With DD-r²SCAN, we obtain for P on Ge's site next to Sb on Ge's site in diamond-cubic Ge (space group Fd-3m) (in its lowest form at each charge) (remark: the pair may not be bound) a ΔV$_{rel}$ (q = +2, E$_F$ = E$_V$) of 11.3 Å3, a charge-state +2 relaxation volume, Fermi level pinned to the conduction band edge of 26.8 Å3, a strain derivative of the defect formation energy, dE_f/dε, for biaxial tension in the (001) plane, q = +2, E$_F$ at the VBM of -68 meV/% and a formation energy strain slope, uniaxial tension ∥ [110], q = +2, E$_F$ − E$_{VBM}$ = 0 of -33 meV/%.

With DD-r²SCAN, we obtain for the Sc–H complex (Sc$_{\mathrm{Si}}$–H$_{\mathrm{i}}$) in 4H-SiC (space group P6$_3$mc, no. 186) (ground-state configuration in each charge state) (remark: not checked against measurements) a relaxation volume in charge state 0 of 11.0 Å3, a slope of the defect formation energy versus biaxial strain in the (001) plane (tensile positive) for charge state 0 of -338 meV/%, a strain sensitivity of the defect formation energy under [100] uniaxial tensile stress, signed minimum over orientations (q = 0) of -145 meV/% and a dE_f/dε for uniaxial stress ∥ [100] (ε > 0 in tension, q = 0, max. over orientations) of -130 meV/%.

Calculations on the Mg–O complex (Mg$_{\mathrm{B}}$–O$_{\mathrm{N}}$) in cubic BN (ground-state configuration in each charge state) with DD-r²SCAN (remark: not checked against measurements) yield a relaxation volume in charge state 0 of 9.3 Å3, a slope of the defect formation energy versus biaxial strain in the (001) plane (tensile positive) for charge state 0 of -375 meV/%, a strain sensitivity of the defect formation energy under [110] uniaxial tensile stress, signed minimum over orientations (q = 0) of -193 meV/% and a dE_f/dε for uniaxial stress ∥ [110] (ε > 0 in tension, q = 0, max. over orientations) of -185 meV/%.

Calculations on the As–Pt complex (As$_{\mathrm{Si}}$–Pt$_{\mathrm{Si}}$) in diamond cubic Si (ground-state configuration in each charge state) with DFT-HSE06 yield a relaxation volume in charge state 0 of 0.4 Å3, a lowest (most negative or least positive) strain derivative of the formation energy among defect orientations, (001) biaxial tension, q = 0 of -59 meV/%, an upper bound over defect orientations of the formation energy change per unit tensile biaxial strain in the (001) plane, defect charge 0 of 25 meV/%, a strain sensitivity of the defect formation energy under [110] uniaxial tensile stress, signed minimum over orientations (q = 0) of -53 meV/% and a dE_f/dε for uniaxial stress ∥ [110] (ε > 0 in tension, q = 0, max. over orientations) of 71 meV/%.

Calculations on He trapped at a vacancy of W in WSi2 (space group I4/mmm) (He next to 10 Si and 4 W) with DFT-r2SCAN (remark: rough, from a coarse k-mesh) yield a trace of the relaxation volume tensor of 0.3 Å3.

With DFT-r2SCAN, we obtain for a Cd-site vacancy in zinc-blende CdTe (ground-state configuration in each charge state) (remark: not checked against measurements) a ΔV$_{rel}$ (q = -2, E$_F$ = E$_V$) of -30.9 Å3, a charge-state -2 relaxation volume, Fermi level pinned to the conduction band edge of -56.5 Å3, a strain derivative of the defect formation energy, dE_f/dε, for biaxial tension in the (001) plane, q = -2, E$_F$ at the VBM of 51 meV/% and a formation energy strain slope, uniaxial tension ∥ [110], q = -2, E$_F$ − E$_{VBM}$ = 0 of 26 meV/%.

With DD-r²SCAN, we obtain for the C–C complex (C$_{\mathrm{Si}}$–C$_{\mathrm{Si}}$) in alpha-quartz SiO$_2$ (space group P3$_2$21, no. 154) (ground-state configuration in each charge state) (remark: not checked against measurements) a ΔV$_{rel}$ (q = +1, E$_F$ = E$_V$) of -23.7 Å3 and a charge-state +1 relaxation volume, Fermi level pinned to the conduction band edge of -3.0 Å3.

With DD-r²SCAN, we obtain for the Li–Si complex (Li$_{\mathrm{Ga}}$–Si$_{\mathrm{Ga}}$) in β-Ga$_2$O$_3$ (ground-state configuration in each charge state) (remark: not checked against measurements) a ΔV$_{rel}$ (q = +1, E$_F$ = E$_V$) of -2.2 Å3 and a charge-state +1 relaxation volume, Fermi level pinned to the conduction band edge of 5.0 Å3.

Calculations on interstitial N next to a vacancy of Al in Zr4Al3 (space group P6/mmm) with DFT-r2SCAN yield an Ω$_{rel}$ (supercell size: 189 sites) of 7.3 Å3, a distance from the point-defect atom to the closest zirconium atom of 2.01 Å and a distance from the N defect atom to the center of the vacant site of 2.76 Å.

Calculations on the Zn–vacancy complex (Zn$_{\mathrm{Al}}$–V$_{\mathrm{Al}}$) in alpha-Al$_2$O$_3$ (space group R$\bar{3}$c, no. 167) (ground-state configuration in each charge state) with DFT-r2SCAN (remark: not checked against measurements) yield a ΔV$_{rel}$ (q = -2, E$_F$ = E$_V$) of 8.5 Å3 and a charge-state -2 relaxation volume, Fermi level pinned to the conduction band edge of -7.4 Å3.

With DD-r²SCAN, we obtain for the Ti–vacancy complex (Ti$_{\mathrm{Zr}}$–V$_{\mathrm{O}}$) in m-ZrO$_2$ (ground-state configuration in each charge state) (remark: not checked against measurements) a ΔV$_{rel}$ (q = +2, E$_F$ = E$_V$) of -6.2 Å3, a charge-state +2 relaxation volume, Fermi level pinned to the conduction band edge of -5.6 Å3, a strain derivative of the defect formation energy, dE_f/dε, for biaxial tension in the (001) plane, q = +2, E$_F$ at the VBM of 136 meV/% and a formation energy strain slope, uniaxial tension ∥ [100], q = +2, E$_F$ − E$_{VBM}$ = 0 of 71 meV/%.

Calculations on the Li–Na complex (Li$_{\mathrm{Zn}}$–Na$_{\mathrm{Zn}}$) in wurtzite ZnO (ground-state configuration in each charge state) with DD-r²SCAN (remark: the pair may not be bound; not checked against measurements) yield a ΔV$_{rel}$ (q = -2, E$_F$ = E$_V$) of 1.7 Å3, a charge-state -2 relaxation volume, Fermi level pinned to the conduction band edge of -3.3 Å3, a strain derivative of the defect formation energy, dE_f/dε, for biaxial tension in the (001) plane, q = -2, E$_F$ at the VBM of -22 meV/% and a formation energy strain slope, uniaxial tension ∥ [100], q = -2, E$_F$ − E$_{VBM}$ = 0 of -6 meV/%.

With HSEsol, we obtain for the F–vacancy complex (F$_{\mathrm{O}}$–V$_{\mathrm{Be}}$) in bromellite (BeO) (ground-state configuration in each charge state) (remark: the spin is unsure; not checked against measurements) a ΔV$_{rel}$ (q = +1, E$_F$ = E$_V$) of 2.3 Å3, a charge-state +1 relaxation volume, Fermi level pinned to the conduction band edge of 10.2 Å3, a strain derivative of the defect formation energy, dE_f/dε, for biaxial tension in the (001) plane, q = +1, E$_F$ at the VBM of -8 meV/%, a minimum ∂E$_{form}$/∂ε over orientations, uniaxial tension along [100] with lateral relaxation, charge state +1, Fermi level at E$_v$ of -17 meV/% and a strain coefficient of the formation energy (tension positive) for uniaxial loading along [100] with free lateral relaxation, most positive over orientations, charge +1, Fermi level at E$_V$ of 25 meV/%.

With DD-r²SCAN, we obtain for Pt on Ga's site in zinc-blende GaAs (space group F-43m) (in its lowest form at each charge) (remark: the spin is unsure) a relaxation volume in charge state 0 of 0.1 Å3, a slope of the defect formation energy versus biaxial strain in the (001) plane (tensile positive) for charge state 0 of -1 meV/% and a formation energy change per unit tensile strain under [110] uniaxial stress, defect charge 0 of 0 meV/%.

Calculations on the Sr–Y complex (Sr$_{\mathrm{Hf}}$–Y$_{\mathrm{Hf}}$) in ordered Hf$_{0.5}$Zr$_{0.5}$O$_2$ (space group Pc, no. 7) (alloy with ordered site occupancies, energetically preferred defect structure taken separately for each charge) with DFT-r2SCAN (remark: the pair may not be bound; not checked against measurements) yield a ΔV$_{rel}$ (q = -3, E$_F$ = E$_V$) of 24.3 Å3, a charge-state -3 relaxation volume, Fermi level pinned to the conduction band edge of 18.0 Å3, a strain derivative of the defect formation energy, dE_f/dε, for biaxial tension in the (001) plane, q = -3, E$_F$ at the VBM of -377 meV/% and a formation energy strain slope, uniaxial tension ∥ [100], q = -3, E$_F$ − E$_{VBM}$ = 0 of -42 meV/%.

With DFT-HSE06, we obtain for the Mg–Ta complex (Mg$_{\mathrm{Hf}}$–Ta$_{\mathrm{Hf}}$) in baddeleyite-type HfO$_2$ (ground-state configuration in each charge state) (remark: not checked against measurements) a ΔV$_{rel}$ (q = -2, E$_F$ = E$_V$) of -0.2 Å3 and a charge-state -2 relaxation volume, Fermi level pinned to the conduction band edge of -0.4 Å3.

Calculations on B on Ga's site next to Mn on Ga's site in wurtzite GaN (space group P63mc) (in its lowest form at each charge) with DFT-r2SCAN (remark: not checked against measurements) yield a relaxation volume in charge state 0 of -12.1 Å3, a slope of the defect formation energy versus biaxial strain in the (001) plane (tensile positive) for charge state 0 of 215 meV/%, a strain sensitivity of the defect formation energy under [100] uniaxial tensile stress, signed minimum over orientations (q = 0) of 27 meV/% and a dE_f/dε for uniaxial stress ∥ [100] (ε > 0 in tension, q = 0, max. over orientations) of 99 meV/%.

Calculations on N on O's site next to O on N's site in Si2N2O (space group Cmc21) (in its lowest form at each charge) with DFT-r2SCAN (remark: not checked against measurements) yield a ΔV$_{rel}$ (q = +1, E$_F$ = E$_V$) of -1.8 Å3 and a charge-state +1 relaxation volume, Fermi level pinned to the conduction band edge of 8.8 Å3.

Calculations on Y on Hf's site next to a vacancy of O in HfSiO4 (space group I41/amd) (in its lowest form at each charge) with DD-r²SCAN (remark: the pair may not be bound; not checked against measurements) yield a ΔV$_{rel}$ (q = -2, E$_F$ = E$_V$) of 7.1 Å3 and a charge-state -2 relaxation volume, Fermi level pinned to the conduction band edge of -0.7 Å3.

With DFT-r2SCAN, we obtain for interstitial Cl in Ti (space group P63/mmc) (most stable site, Cl next to 6 Ti) (remark: rough, from a coarse k-mesh) a trace of the relaxation volume tensor of 19.1 Å3.

With DD-r²SCAN, we obtain for Nb substituting for Ga in zinc-blende GaP (space group F$\bar{4}$3m, no. 216) (ground-state configuration in each charge state) (remark: not checked against measurements) a relaxation volume in charge state 0 of 8.0 Å3, a slope of the defect formation energy versus biaxial strain in the (001) plane (tensile positive) for charge state 0 of -52 meV/% and a formation energy change per unit tensile strain under [110] uniaxial stress, defect charge 0 of -25 meV/%.

Calculations on the V_Si–B complex in Mo$_3$Si (space group Pm$\bar{3}$n, no. 223) (nearest neighbors of B: 12 Mo) with DFT-r2SCAN (remark: rough, from a coarse k-mesh) yield a trace of the relaxation volume tensor of -5.1 Å3.

Calculations on an added Rh atom in CoSi2 (space group Fm-3m) (having taken the site of one Co, which it pushed off) with DFT-r2SCAN yield an Ω$_{rel}$ (supercell size: 192 sites) of 9.8 Å3, a distance from the point-defect atom to the closest silicon atom of 2.41 Å and a Q$_{Bader}$(Rh), defect atom of -1.70 e.

Calculations on an interstitial Ge atom in CaF$_2$ (space group Fm$\bar{3}$m, no. 225) (in the lowest-energy configuration along its migration path) with DFT-PBEsol (remark: not checked against measurements) yield a relaxation volume in charge state 0 of 34.1 Å3.